Calculated properties

YNi2Ga (space group P63/mmc), -4.5% biaxial strain in the (0001) plane, other dimensions held
functional: DFT-r2SCAN
D(E) averaged from about 0.2 eV below to about 0.2 eV above EF: 0.561 states/eV per atom
strain energy per atom: 71.50 meV atom⁻¹
avg. in-plane stress (+ = tension): -16.81 GPa